First-principles data

Formula  Symmetry  Case  Theory  Remark  Result
clean Si0.75Ge0.25(001)-2×1  -  band of the Si-Si stretch of SiH3 bonded to Si (mixed with the motion of the slab's own bonds; one mode per cell) at the reacting site after the step SiH4(g) → SiH3* + H* (at the two atoms of one dimer (bare Si and bare Si)), 2.4 nm² cell  rev-vdW-DF2  the product may have lower forms  vibrational frequency in the harmonic approximation 450 cm-1
CH2OH* on Si-terminated TiSi2(021) (C49 phase, cell with a < c < b)  -  -  RPBE//rev-vdW-DF2  the same calculation in rev-vdW-DF2 missed its lab check  E_form (ref. CH4(g), H2O(g), H2(g)) 1.26 eV
Cu(111) (clean surface)  -  ordered monolayer of the phosphonic acid C10H6F17O3P (R-PO(OH)2 → RPO3* + H2, R = 1H,1H,2H,2H-perfluorodecyl), 2.6 molecules per nm², 1 per cell  r2SCAN+rVV10 on rev-vdW-DF2 geometries  this kind of calculation missed its lab check; such changes were mostly too negative  work function change upon coating 0.85 eV
reaction Ru(dmpd)* + O* → Ru(CH3C(CH)CHC(CH2)CH3)* + OH* on Ru(10-15)  -  dmpd: 2,4-dimethylpentadienyl  RPBE//rev-vdW-DF2  -  activation energy relative to the separately adsorbed reactants 1.92 eV
HfO2 (amorphous, 6.7 surface OH per nm²)  -  surface Hf atom (bonded to 6 O, and to N of the adsorbate; 3.3 Å below the adsorbate-free surface's top heavy atom) beside intact adsorbed 1,2,4-triazole, coverage 0.84 per nm²  PBEsol ΔSCF on r2SCAN+rVV10 geometries  its lab check passed, but had no case like this; one small patch, and a learned potential made the glass; its calibration, in a metal, may not carry over; less sure for a transition metal in a compound  binding energy Eb of the hafnium 4f7/2 level with respect to the vacuum level of the surface without adsorbates (calibrated to one measured line) 20.46 eV
osmium  P63/mmc  freestanding 1.08 nm thick membrane with (0001) surface orientation, made, 5 atomic layers, 300 K, current along [1-100]  PBEsol + non-self-consistent spin-orbit coupling on rescaled r2SCAN geometries  not checked against measurements  conductance per unit width in the ballistic limit (Fermi energy shifted by -0.2 eV) 18.8 G₀/nm; conductance per unit width in the ballistic limit (Fermi energy shifted by -0.1 eV) 19.6 G₀/nm; conductance per unit width in the ballistic limit (Fermi energy shifted by +0.1 eV) 21.6 G₀/nm; conductance per unit width in the ballistic limit (Fermi energy shifted by +0.2 eV) 21.3 G₀/nm
(111)-oriented polar orthorhombic Hf0.5Zr0.5O2 (space group Pca2_1) between short-circuited (0001)-oriented ruthenium electrodes  -  6 cation planes thick, ordered alloy, hcp Ru strained to fit the film, abrupt single-domain model, polarization counted from cubic fluorite, with 1/2 H added for each outermost cation at its top interface, polarized away from the top interface  LDA on r2SCAN+rVV10 geometries  not checked against measurements  top-contact Schottky barrier for electrons minus that of the stoichiometric contact 0.03 eV
zinc(II) selenide  F-43m  coherent twin boundary with (111) as the twin plane, a rotation twin  HSE06 on r2SCAN geometries  not checked against measurements  planar fault energy 6.4 mJ/m²
gas-phase reaction SiMe3Cl + H2O → SiMe2Cl(OH) + CH4  -  -  transition-state theory on ωB97M(2)//PBE0-D3(BJ)  not checked against measurements; the barrier from the reactants' complex may be much higher  common logarithm of the pseudo-unimolecular rate constant in s⁻¹ at 200 °C with the co-reactant at 100 Pa -18.6; common logarithm of the pseudo-unimolecular rate constant in s⁻¹ at 300 °C with the co-reactant at 100 Pa -15.0; common logarithm of the pseudo-unimolecular rate constant in s⁻¹ at 400 °C with the co-reactant at 100 Pa -12.4
the aqueous cleavage of the Si-O bond of Si(OH)-O at a corner of the prism Si6O9, on the edge between its two triangles, whose other corners bear H (a cluster model of SiO2) by F⁻  -  3 further explicit waters, etchant at 1 mol/L, associative path  B3LYP-D4/C-PCM  this method missed its lab check  G(top) − G(bottom) at 25 °C for the two points that set the ωB97M-V barrier 65.4 kJ mol⁻¹
one P atom on free-standing monolayer h-BN with a single N vacancy  -  the relaxed defect's two sides differ, and one is called the upper  HSE06-D3(BJ) on r2SCAN+rVV10 geometries  barely checked against measurements  energy required to remove the atom from its most stable site to the free-atom state 7.57 eV; energy relative to an adatom on the pristine sheet (at its deepest site) -7.40 eV
palladium monosilicide  Pnma  randomly distributed Pd vacancies, 6.2 per 100 lattice sites, or 12% of the Pd sites  DFT (PBEsol)  a cell changed shape, which a film might not allow  shortest Pd–Pd distance 2.79 angstrom; d_min(Pd–Si) 2.35 angstrom; shortest Si–Si distance 2.42 angstrom
Ti substituting for Al at the Σ5 (210)[001] symmetric tilt grain boundary in L1_2-Al3Sc  -  substituting for Al 3.9 Å from the boundary plane, one solute atom per 1.12 nm²  r2SCAN meta-GGA  not checked against measurements  segregation energy relative to a substitutional site in bulk Al3Sc (negative = favorable segregation) -0.33 eV
amorphous multicomponent oxide with In, Ga and Zn cations in a mole ratio of 1:1:2  -  O atom (bonded to 2 Ga and 1 Zn; 3.19 Å from the defect) at an O vacancy (charge 0; the missing O was bonded to 1 In, 1 Ga and 2 Zn; nearest metals Zn at 1.6 Å, Zn at 1.7 Å, In at 2.1 Å, Ga at 2.9 Å and Ga at 3.7 Å)  r2SCAN meta-GGA  not checked against measurements; a learned potential made the glass; includes a lasting rearrangement of the glass; with the core hole its sign may differ  initial-state contribution to the O 1s binding energy shift from the average over O atoms in the defect-free film -0.41 eV; defect-induced initial-state shift in the O 1s binding energy of the same atom 0.07 eV
amorphous multicomponent oxide with In, Ga and Zn cations in a mole ratio of 2:2:1  -  In atom (neighbours O at 2.12, 2.14, 2.22, 2.23, 2.24 and 2.29 Å; nearest metal Ga at 3.03 Å; 3.29 Å from the defect) at interstitial H (charge +1; as a hydroxyl; nearest metals Ga at 2.4 Å, In at 2.5 Å, Ga at 2.7 Å, Ga at 2.8 Å and In at 3.2 Å)  LAK ΔSCF on r2SCAN geometries  not checked against measurements; a learned potential made the glass; without the cell's charged background, about 0.2 eV higher per unit of positive charge  indium 3d core-level binding energy minus its mean value in the film without defects -0.20 eV
otherwise H-covered Si(110)  -  reaction Si2H6(g) → SiH3* + SiH3* (dissociative adsorption) at two top atoms that surface each other across a trough (bare Si and bare Si), 1.25 nm² cell  r2SCAN+rVV10  -  bond length r(Si–Si) in the reaction product (shorter of two bonds created) 2.34 angstrom; larger of the two new Si–Si bond distances in the product structure 2.35 angstrom
the gas-phase dissociative electron attachment e⁻ + InMe2(NEtMe) → InMe(NEtMe)⁻ + CH3  -  -  r2SCAN-D4//ωB97X-D3(BJ)  not checked against measurements  0 K thermochemical limit for the reaction 0.88 eV
aluminum  Fm-3m  under a constant hydrostatic tension of 2 GPa, in tension along [111], other stresses relaxed, stress and strain counted from the hydrostatic state  r2SCAN meta-GGA  -  transverse strain perpendicular to the loading direction and to [1-10] at 15% tensile strain -2.5 %
intralayer interstitial O in free-standing monolayer MoS2 (2H phase)  -  -  dielectric-dependent range-separated hybrid r2SCAN  a charge is only barely stable  charge state with the lowest formation energy at midgap EF 0.00 e; q_max (stable charge states) 1 e; lowest thermodynamically stable charge state -1 e
bare a-InGaZnO4 surface  -  N atom (bonded to 3 Si, and to Zn of the surface) of intact adsorbed trisilylamine, coverage 0.86 per nm²  PBEsol ΔSCF on r2SCAN+rVV10 geometries  its lab check passed, but had no case like this; one small patch, and a learned potential made the glass; at best metastable, as a reacted form is lower  binding energy Eb of the nitrogen 1s level with respect to the vacuum level of the surface without adsorbates (calibrated to one measured line) 403.66 eV
ZrO2/SiO2/Si(001)  -  O atom (bonded to 2 Si at 1.61 to 1.64 Å with an angle of 125°; 2.3 Å into the amorphous SiO2 from the SiO2/ZrO2 interface nearest the channel's lower face) in a stack  r2SCAN ΔSCF on HSE06 geometries  atoms' shifts narrowly missed their lab check; one small model of the interface  O 1s photoelectron peak shift in binding energy, zeroed at the mean line within the amorphous SiO2 film on the channel's upper side -0.23 eV
uncoated Cu2O(111) substrate  -  ordered monolayer of the phosphonic acid C7H9O3P (R-PO(OH)2 → RPO3H* + H*, R = benzyl, H* on a surface anion), 3.23 molecules per nm², 1 per cell  r2SCAN+rVV10 on rev-vdW-DF2 geometries  this kind of calculation missed its lab check; such changes were mostly too negative; a non-stoichiometric surface may be more stable; includes a rearrangement of the surface  ΔΦ (vacuum level shift, no band bending) -1.02 eV
Ga2O3 (amorphous)  -  O atom (bonded to 3 Ga; 3.53 Å from the defect) at interstitial H (charge -1; as a hydroxyl; nearest metals Ga at 2.4 Å, Ga at 2.7 Å, Ga at 2.8 Å, Ga at 2.9 Å and Ga at 3.1 Å)  HSE06 on r2SCAN geometries  such values missed their lab check; a learned potential made the glass; metals trap two of the electrons, and in HSE06 such forms are almost never as stable as charge +1; the sign means little, as η is near 1  ¹⁷O quadrupolar coupling constant C_Q 4.72 MHz
reaction Mo(acac)3(g) + 3/2 SiH(CH3)3(g) → Mo(s) + 3 CH3CHCHC(CH3)O(g) + 3/2 SiH2(CH3)2(g) + 3/2 CO2(g)  -  acac: acetylacetonate  ωB97M-V with measured sublimation enthalpies  this method missed its lab check  ΔrH(298 K) 2.67 eV